First-principles data

Within r²SCAN, Au2AgIn (space group Amm2) is found to have an atomic volume of 18.4 A^3/atom. ZrWSe5 (space group I4mm) (under 3 GPa pressure) was studied in MACE-MPA-0 (machine-learned potential), where its atomic volume equals 37.7 A^3/atom.